r²SCAN gives Zn2Co2Ir2TiHf in P-4m2, No. 115 a density of states within about 0.4 eV of the Fermi level of 0.308 states/eV per atom.
r²SCAN gives AlY3S in R-3m, No. 166 a density of states within about 0.4 eV of the Fermi level of 0.564 states/eV per atom.
HSE predicts that V(Al)^{0} (next to 3 N) in AlGaNAs in Cm, No. 8 (36-atom supercell) has a density of states within about 0.4 eV of the Fermi level of 0.142 states/eV per atom.
DFT-LDA predicts that I(Se) (site 2 of 2) in GaY8Se4S3 in R-3m, No. 166 (1-in-8 replacement) has a density of states within about 0.4 eV of the Fermi level of 0.380 states/eV per atom.
GGA-PBEsol predicts that a neutral Zr vacancy in ZrAuCu4 in F-43m (24-atom cell) has a density of states within about 0.4 eV of the Fermi level of 0.470 states/eV per atom.
AM05 gives Si11C in P-4m2, No. 115 a density of states within about 0.4 eV of the Fermi level of 0.065 states/eV per atom.
GGA-PBEsol predicts that Rh7In in Fm-3m has a density of states within about 0.4 eV of the Fermi level of 1.078 states/eV per atom.
HSE predicts that Ag7Al in P4/mmm (remark: doubtful) has a density of states within about 0.4 eV of the Fermi level of 0.257 states/eV per atom.
MS-B86bl predicts that CsCl-type AlIr has a density of states within about 0.4 eV of the Fermi level of 0.344 states/eV per atom.
GGA-PBEsol gives V(Ni)^{0} (next to 4 Al, 4 Cu and 6 Ni) in Al2CuNi3 in P4/mmm, No. 123 (24-atom supercell) (remark: doubtful: the average over energy may be far from the value at the Fermi level itself, and can even change the other way) a density of states within about 0.4 eV of the Fermi level of 0.463 states/eV per atom.
r2SCAN+D3(BJ) gives V(Mg)^{0} (site 4 of 5) in In3RhMg12 in P4/mmm, No. 123 (32-atom supercell) a density of states within about 0.4 eV of the Fermi level of 0.413 states/eV per atom.
HSE gives Li(Ga) (9-fold site) in Ga3Co2Ca in Cmcm, No. 63 (1-in-12 replacement) a density of states within about 0.4 eV of the Fermi level of 0.416 states/eV per atom.